| Compound | Symmetry | Case | Theory | Remark | Result |
|---|---|---|---|---|---|
| β-Ga2O3 (C2/m) containing Cl_O defects at 9.5×10²⁰ cm⁻³ (1.67% of all O sites) | - | periodic array of neutral dopants, site beside 3 Ga (1 of them tetrahedral), at the undoped r2SCAN lattice, no spin-orbit coupling | LAK on r2SCAN geometries | not checked against measurements | Fermi level relative to the conduction band minimum of the undoped host at the same electron concentration with a jellium background 1.026 eV |
| gaseous ZnEt(OiPr) | - | name: ethyl(isopropoxo)zinc | binary-encounter-Bethe (BEB) theory on Hartree-Fock orbitals with an ωB97M-V threshold | not checked against measurements | electron-impact ionization rate constant (Maxwellian EEDF, Te = 2 eV) 3.5e-16 m³/s; electron-impact ionization rate constant (Maxwellian EEDF, Te = 3 eV) 2.9e-15 m³/s; electron-impact ionization rate constant (Maxwellian EEDF, Te = 5 eV) 2e-14 m³/s; electron-impact ionization rate constant (Maxwellian EEDF, Te = 10 eV) 1.1e-13 m³/s |
| clean Ru(0001) surface | - | reaction Hf(NMe2)4 → C8H23HfN4* + H* (by C-H scission; Hf(NMe2)4 = tetrakis(dimethylamido)hafnium) at a full inhibitor layer of hexanethiol (bound by HexSH → C6H13S* + ½ H2; 5.7 per nm²), less one molecule per cell,, surface cell area 1.57 nm² | optB88-vdW//r2SCAN+rVV10 | not checked against measurements; from a constrained structure, not a true saddle | apparent activation energy relative to the separated reactants 3.42 eV; activation barrier relative to the adsorbed state 4.39 eV; increase in TS energy caused by the inhibitor, relative to the uninhibited surface, each at its best site 6.15 eV |
| gas-phase dissociative ionization e⁻ + nOctSH → CH3CH2CH2CH2CH2CH2CH2CHSH⁺ + H + 2 e⁻ | - | parent molecule: 1-octanethiol | CCSD(T)//ωB97X-D3(BJ) | not checked against measurements | thermochemical onset at 0 K 10.63 eV |
| amorphous Si3N4 with surface densities of 4.3 NH2 and 4.3 NH per nm² | - | reaction [C4H8O]* + Mo(PhEt)2 → [C4H8O]Mo(PhEt)* + PhEt (Mo(PhEt)2 = bis(ethylbenzene)molybdenum) at a full inhibitor layer of butanal (bound by butanal → C4H8O*; 0.9 per nm²), 1.16 nm² periodic slab, gas held at 10 Pa | transition-state theory on r2SCAN+rVV10 | not checked against measurements; crowded by its periodic images; from a constrained structure, not a true saddle; its edge-sharing tetrahedra may be unusually reactive; one patch of a glass that a learned potential made; the slab has a lower form; with estimated vibrations | log10 of the attempt frequency for reaction from the adsorbed state in s⁻¹ at 250 °C 11.6; log10 of the rate constant from the adsorbed state in s⁻¹ at 250 °C -9.7 |
| gas-phase reaction CH2CCH2 → CH2CCH + H | - | - | r2SCAN-D4//PBE0-D3(BJ) | - | reaction enthalpy at 298 K 363.7 kJ mol⁻¹ |
| the reaction CH3CCHC(CH3)O* → CH3CCHCCH3* + O* on Al/Rh-terminated RhAl(110) | - | - | RPBE//rev-vdW-DF2 | - | activation energy from the adsorbed reactant 0.69 eV |
| amorphous multicomponent oxide with In, Ga and Zn cations in a mole ratio of 2:3:1 | - | Zn atom (bonded to 4 O; 3.44 Å from the defect) at an O vacancy (charge +2; the missing O was bonded to 1 In and 2 Ga; nearest metals In at 2.2 Å, Ga at 2.2 Å, Ga at 2.3 Å, In at 3.4 Å and Zn at 3.4 Å) | r2SCAN meta-GGA | such values missed their lab check; a learned potential made the glass | ⁶⁷Zn quadrupole coupling C_Q (eQV_zz/h) 13.9 MHz; asymmetry parameter of the nuclear quadrupole interaction 0.42 |
| [Cu(CH3O3S)(H2O)5]⁺ cation in water | - | octahedral, doublet, ligand bound by 1 sulfuryl O; ligand, in any protonation state: methanesulfonate | ωB97M-V/SMD//B3LYP-D4 with no outer waters | - | Cu IAO atomic charge 1.46 e; intrinsic atomic orbital charge on the methanesulfonate ligand -0.76 e; ⟨q_IAO⟩ of the H₂O ligands 0.06 e; net atomic charge of the most positive H from IAO population analysis 0.441 e; Cu atomic spin density 0.80 |
| amorphous multicomponent oxide with In, Ga and Zn cations in a mole ratio of 3:1:2 | - | O atom (bonded to 2 In, 1 Ga and 1 Zn at 1.90 to 2.41 Å), pristine, quenched model 1 | HSE06 on r2SCAN geometries | such values missed their lab check; a learned potential made the glass | ¹⁷O quadrupole coupling C_Q (eQV_zz/h) 3.65 MHz |
| surface-hydroxylated m-HfO2(-111) (2.3 OH_t and 2.3 OH_br per nm²) | - | C atom (in C3H5O2; bonded to 2 O and C) of reacted EtCOOH (split into C3H5O2 (on Hf) and H (on O)), coverage = 0.76/nm2 | r2SCAN ΔSCF on r2SCAN+rVV10 geometries | its lab check passed, but had no case like this; other products may be lower; less sure, as electrons probably drifted into a level that the hole pulls down | C 1s core ionization energy (relative to the vacuum level of the surface with no adsorbate, calibrated using one experimental peak) 293.77 eV |
| 2H-MoS2 | P63/mmc | interstitial Cl | DD-RSH-CAM | a lower state may be missing; this method missed its lab check | upper limit of the stable charge-state range 1 e; lower limit of the stable charge states -1 e |
| selenium substituting for tungsten in a free-standing 2H Janus WSSe single layer | - | - | r2SCAN+rVV10 | such values missed their lab check | (+1/0) level relative to the valence band maximum 0.11 eV; (+1/0) level's depth below the conduction band minimum 1.74 eV; vacuum-aligned ε(+1/0) -5.56 eV; (0/-1) level relative to the valence band maximum 1.30 eV; (0/-1) level's depth below the conduction band minimum 0.55 eV; vacuum-aligned ε(0/-1) -4.37 eV |
| H2S adsorbed on bare monoclinic ZrO2(001) | - | coverage 0.93 per nm², intact | r2SCAN+rVV10 | the surface is metastable, as it has a lower form; at best metastable, as a reacted form is lower in r2SCAN+rVV10 | net charge of the adsorbed species by Bader partitioning 0.05 e; adsorption-induced change in vacuum level, ΔE_vac -0.29 eV |
| amorphous In-Zn-O with In:Zn = 1:3 | - | O atom (bonded to 1 In and 3 Zn; 2.87 Å from the defect) at an O vacancy (charge +2; the missing O was bonded to 1 In and 3 Zn; nearest metals In at 2.1 Å, Zn at 2.3 Å, Zn at 2.7 Å, Zn at 3.1 Å and Zn at 3.2 Å) | r2SCAN meta-GGA | not checked against measurements; a learned potential made the glass; without the cell's charged background, about 0.2 eV higher per unit of positive charge; with the core hole its sign may differ | O 1s BE shift (initial state only) vs. mean O BE of the defect-free film 0.27 eV; initial-state ΔBE(O 1s) vs. the same atom without the defect 0.33 eV |
| gaseous Mg(iPr-amd)2 | - | name: bis(N,N'-diisopropylacetamidinato)magnesium | ωB97X-D3(BJ) | - | zero-point energy EZP 13.379 eV |
| bare Au(111) surface | - | ordered monolayer of the thiol C6HF5S (R-SH → RS* + ½ H2, R = pentafluorophenyl), areal density 3.92 nm⁻², 2-molecule supercell | rev-vdW-DF2 | without the metal adatoms that real thiolates bind; without the herringbone reconstruction | mean number of adsorbate–substrate bonds 2.5 per molecule; avg. bond length, adsorbate S to substrate Au 2.57 Å |
| Mo single atom + V_S(top) in free-standing 1H-WS2 monolayer | - | at the saddle point for penetration through the sheet | r2SCAN+rVV10 | - | deformation energy, E_def, of the 2D sheet 7.30 eV |
| appearance of O⁺ from gaseous IrO2Br2 under electron impact (co-products: IrOBr2 + 2 e⁻) | - | - | ωB97M-V//ωB97X-D3(BJ) | not checked against measurements | thermochemical onset at 0 K 16.79 eV |
| gas-phase dissociative ionization e⁻ + EtCpH → C7H9⁺ (SMILES C[CH]C1=CC=CC1) + H + 2 e⁻ | - | parent molecule: 1-ethylcyclopentadiene | B2GP-PLYP-D3(BJ)//ωB97X-D3(BJ) | this method's mean absolute error is over its lab check's limit | thermochemical onset at 0 K 9.73 eV |
| amorphous multicomponent oxide with In, Ga and Zn cations in a mole ratio of 3:1:1 | - | In atom (neighbours O at 2.11, 2.11, 2.18, 2.21 and 2.31 Å; nearest metal Zn at 3.07 Å; 1.97 Å from the defect) with the most spin in its sphere at an O vacancy (charge +1; the missing O was bonded to 3 In; nearest metals In at 2.0 Å, In at 2.1 Å, In at 2.3 Å, In at 3.3 Å and Ga at 3.6 Å) | LAK on r2SCAN geometries | a learned potential made the glass; it may ionize in a larger cell; this form is never the stable one in HSE06 | s-projected atomic spin population (PAW sphere) 0.043 electrons; np↑ − np↓ within the atomic PAW sphere 0.033 electrons; d component of the site-projected spin magnetisation (PAW sphere) 0.010 electrons |
| the aqueous cleavage of the Si-O bond of Si(OH)2-O in the ring Si(OH)2O(Si(OH)2O) (a cluster model of strained SiO2) by water | - | 3 further explicit waters, in pure water, associative path | r2SCAN-D4/SMD//B3LYP-D4 | this method missed its lab check | Gibbs free energy barrier at 25 °C (largest rise from the reactants or any preceding minimum) 18.2 kJ mol⁻¹; common logarithm of the transition-state theory (TST) rate per bond per second in pure water at 25 °C 9.6 |
| CN overlayer on ZrSi2(021) (Si termination, c < a < b) | - | supercell area of 0.92 nm² | optB88-vdW//rev-vdW-DF2 | not checked against measurements; the surface itself rearranges; may be far too high, as forms that rebuild the surface were set aside | mean energy of formation per adspecies at a surface density of 15.3 nm⁻², relative to CH4(g), NH3(g) and H2(g) 2.20 eV |
| V_O + H near the interface of a-HfO2 on a-InGaZn4O7 | - | in the amorphous InGaZn4O7, 0.6 Å away from interface 1 | HISS | one site in one model; one charge is only metastable; the glass itself may hold the carrier; the passivant doesn't stay bonded at the defect; a nearby site is lower; a lower state of another sort isn't counted; includes a wider rearrangement of the stack; its depth differs with its charge; the same calculation in HSE06 missed its lab check | ε(+3/+1) − E_VBM, a-InGaZn4O7 3.91 eV |
| dimer-reconstructed Si0.5Ge0.5(100) bearing OH on Si and H on Ge in all dimers, in an alternating left-right pattern along the row | - | C atom (in C2H6In; bonded to 3 H and In; one of 2 alike) of reacted InMe3 (split into C2H6In (on Ge and O) and CH3 (on Si)), coverage = 0.82/nm2 | r2SCAN+rVV10 | one random arrangement of the alloy; other products may be lower | r(C-H) 1.09 Å; r(C-In) 2.18 Å; height z (z = 0 at the top heavy atom of the adsorbate-free surface) 1.7 Å |
| gaseous Si(OMe)3(OCH2CF3) | - | name: trimethoxy(2,2,2-trifluoroethoxy)silane | B2GP-PLYP-D3(BJ)//ωB97X-D3(BJ) | not checked against measurements | vertical ionisation energy (VIE) 10.67 eV; adiabatic ionization energy 9.85 eV |
| Zr9Pt11 | I4/m | geometry optimized at the r²SCAN level | r2SCAN + spin-orbit coupling + Boltzmann transport with a constant mean free path | the same calculation in r2SCAN missed its lab check; the mean Hall coefficient's sign depends on the scattering that is assumed | apparent carrier conc. n_Hall at 295 K (from magnitude of avg. RH) 4.66 ×10²² cm⁻³; Hall mobility per nm of mean free path at 295 K 0.476 cm²/Vs |
| TS for inward diffusion of B at Si-terminated CoSi2(111) | - | 2.0 B/nm², most stable surface site ↔ most stable subsurface site within the top 2.58 Å | rev-vdW-DF2 | - | lower frequency of the two B modes orthogonal to the reaction coordinate in a rigid host 533 cm-1; ν⊥(B) (higher of two modes perpendicular to the path, fixed host) 668 cm-1 |
| bare W(110) surface | - | ordered monolayer of the phosphonic acid C8H19O3P (R-PO(OH)2 → RPO3H* + ½ H2, R = octyl), areal density 4.04 nm⁻², 2-molecule supercell | rev-vdW-DF2 | not checked against measurements | reaction energy per molecule relative to the uncoated surface and gas-phase molecules (negative = favorable) -3.30 eV; areal reaction energy ΔE/A (uncoated surface and gas as reference, ΔE < 0 favorable) -13.4 eV/nm²; Φ_bare 5.12 eV |
| Si-O scission by HF with HCl (aqueous, SiO2 modeled as the cluster Si(OSiH3)3-OH) | - | associative mechanism, 3 additional explicit waters, preformed etchant complex at 1 mol/L | PBE0-D3(BJ)/SMD//B3LYP-D4 | this method missed its lab check | Gibbs free energy of the reactant complex relative to the separated reactants at 25 °C 20.5 kJ mol⁻¹; activation free energy ΔG‡ from the isolated reactants to TS1 at 25 °C (H transfer with formation of the Si-F bond) 70.0 kJ mol⁻¹; ΔG for forming the first intermediate, an adduct, from the separate reactants at 25 °C 50.8 kJ mol⁻¹; Gibbs free energy of the second intermediate (adduct) relative to the separated reactants at 25 °C 50.0 kJ mol⁻¹; G(INT3, adduct) − G(separated reactants) at 25 °C 46.9 kJ mol⁻¹; ΔG_IM4 relative to the sum of the isolated reactants (adduct, T = 25 °C) 43.8 kJ mol⁻¹ |
| the gas-phase dissociative ionization e⁻ + Ru(O2CH)2 → Ru(O2CH)⁺ + O2CH + 2 e⁻ | - | - | PBE0-D3(BJ)//ωB97X-D3(BJ) | not checked against measurements | thermochemical onset at 0 K 12.16 eV |
| non-crystalline In-Ga-Zn oxide with In, Ga and Zn in a 1:4:1 molar ratio | - | - | r2SCAN meta-GGA | a learned potential made the glass | share of linked metal-oxygen polyhedra that share a corner 85 %; share of linked metal-oxygen polyhedra that share an edge 15 %; share of linked metal-oxygen polyhedra that share a face 0 % |